{"compound": "dried amorphous SiO2, with strained, exposed Si and 1.4 free OH per nm²", "system": "C atom (bonded to 2 H and 2 C; C-C 1.51 to 1.53 Å) of intact adsorbed BuOH, coverage 0.69 per nm²", "method": "HSE06 ΔSCF on r2SCAN+rVV10 geometries", "remark": "its lab check passed, but had no case like this; one small patch, and a learned potential made the glass; the surface is metastable, as it has a lower form", "C 1s binding energy (referenced to the vacuum level of the adsorbate-free surface, calibrated to one measured line) [eV]": 291.52}